Simulation summary

At the r2SCAN+rVV10//rev-vdW-DF2 level, the reaction Al(CH3)2(Cp)* → Al(CH3)2* + (Cp)* on Al-terminated NiAl(100) (remark: this method puts whole depositions too far uphill; an adsorbate's ring lies on the surface, and has nearly left its metal) shows an energy change of the surface reaction, each species adsorbed on its own of -0.73 eV.